Task: estimate the r2SCAN result for Ba2InO3Br in P4/nmm.
Answer: lattice constant a 4.261 Å, lattice constant c 15.61 Å, density 6.064 g/cm³, mean distance to the nearest neighbour 2.437 Å, shortest distance from In to its first shell of neighbours 2.087 Å and longest distance from In to its first shell of neighbours 2.159 Å

Q: What does vdW-DF-cx give for ZnIr2Sn2 in P-3m1?
A: The energy of formation is -0.22 eV per atom.

Task: estimate the PBEsol result for NaFeS3 in R-3 (biaxial ε∥ = -1%, (0001) plane).
Answer: energy relative to the unstrained cell 1.568 meV/atom and mean in-plane stress, positive in tension -1.356 GPa

Q: What does r2SCAN give for NaGaSTe in Cc?
A: The calculated smallest direct gap is 2.557 eV.

Q: What does r2SCAN give for B5N2As3 in R3m (external pressure of 3 GPa)?
A: The lowest optical phonon at the zone centre (negative if imaginary) is 96.36 cm⁻¹.

Task: estimate the HSE06 result for Hf6Ag5Au in Cmm2.
Answer: calculated band gap 0.00 eV

Task: estimate the LDA result for ordered Na0.5Li0.5Cl0.75Br0.25 in P4/mmm (remark: doubtful: it includes the strain energy of another functional's geometry).
Answer: energy of mixing from Li4Cl3Br and Na4Cl3Br in the Pm-3m structure 28.39 meV/atom

Task: estimate the PBEsol result for SrAl2Te4 in I422 (remark: without LO-TO splitting).
Answer: top optical phonon 342 cm⁻¹